First-principles data

Task: estimate the MACE-MPA-0 (machine-learned potential) result for a neutral Ta vacancy (V(Ta)) in RuWTaTi (P4mm) (vs. pure elements, 32 atoms/cell).
Answer: formation energy 4.04 eV